DFT results

Formula, Case, Theory, Remark, Result
N(CH₃)₂ adlayer on the Mo/N-terminated β-Mo₂N(001) surface, 1.08 nm² cell, r2SCAN+rVV10//rev-vdW-DF2, not checked against measurements, "average formation energy per adsorbate at a coverage of 6.5 nm⁻², relative to gas-phase CH₄, NH₃ and H₂ 1.57 eV"
Ni/Si-terminated NiSi(010) surface with an adsorbed SiH layer (lattice constants b < a < c), 1.16 nm² cell, rev-vdW-DF2, not checked against measurements; lies above a mixture of thinner and denser layers in rev-vdW-DF2, "average formation energy per adsorbate at a coverage of 3.5 nm⁻², relative to gas-phase SiH₄ and H₂ -0.92 eV; average formation energy per adsorbate at a coverage of 8.7 nm⁻², relative to gas-phase SiH₄ and H₂ -0.75 eV; average formation energy per adsorbate at a coverage of 10.4 nm⁻², relative to gas-phase SiH₄ and H₂ -0.61 eV"
an adlayer of SiCl on Si-terminated CoSi2(111), 1.12 nm² cell, r2SCAN+rVV10//rev-vdW-DF2, not checked against measurements; lies above a mixture of thinner and denser layers in rev-vdW-DF2, "average formation energy per adsorbate at a coverage of 3.6 nm⁻², relative to gas-phase SiH₄, HCl and H₂ -1.69 eV; average formation energy per adsorbate at a coverage of 9.0 nm⁻², relative to gas-phase SiH₄, HCl and H₂ -1.45 eV"
C₂H₅* on Pt(111), 1.29 nm² cell, optB88-vdW//rev-vdW-DF2, "a forced packing, past saturation", "average formation energy per adsorbate at a coverage of 10.1 nm⁻², relative to gas-phase CH₄ and H₂ 2.09 eV"